First-principles data

Task: estimate the PBEsol result for tetragonal La3N6W2 (#139).
Answer: D(E) averaged from about 0.4 eV below to about 0.4 eV above E_F 0.359 states/eV per atom

Q: What does MACE-MPA-0 (machine-learned potential) give for a neutral Cu vacancy (next to 2 Au and 10 Cu) in AuCu5 (P-62m) (36-atom cell, Cu-rich)?
A: The ΔE_f is 0.86 eV.

Q: What does HISS give for tetragonal Nb8Ni (#139)?
A: The D(E) averaged from about 0.2 eV below to about 0.2 eV above E_F is 0.686 states/eV per atom.

Task: estimate the HISS result for the (100) surface of In3Al2As4Sb (Imm2) (8.5 Å film).
Answer: ionisation energy 5.55 eV

Task: estimate the PBEsol result for rhombohedral Cd4O5Zn (#160).
Answer: calculated gap between the highest occupied and lowest unoccupied levels 0.000 eV

Task: estimate the PBEsol result for monoclinic Pb6S2SeTe3 (#5).
Answer: volume 29.8 Å³/atom

Q: What does PET-OMat-S (machine-learned potential) give for tetragonal AgZr5(101) (#123) (6.1 Å thick film)?
A: The γ_surf is 1.61 J m-2.

Q: What does OFR2 give for a neutral In vacancy (site 2 of 2) in Mg12AuIn3 (P4/mmm) (32-atom cell)?
A: The D(E) averaged from about 0.4 eV below to about 0.4 eV above E_F is 0.421 states/eV per atom.

Q: What does SOGGA give for an isolated sheet of monoclinic SeTa2Te2 (#12) (layer count 2)?
A: The calculated band gap is 0.00 eV.

Q: What does PBEsol give for rhombohedral AlCu2IrSc4(10-10) (#166) (6.6 Å thick film)?
A: The work function Φ is 3.52 eV.

Task: estimate the LDA result for rhombohedral AlNZr2 (#166).
Answer: calculated band gap 0.00 eV

Task: estimate the HSE06 result for rhombohedral AsHf2P(10-10) (#166) (4.3 Å thick film) (remark: doubtful: it includes the strain energy of another functional's geometry).
Answer: γ_surf 1.29 J m-2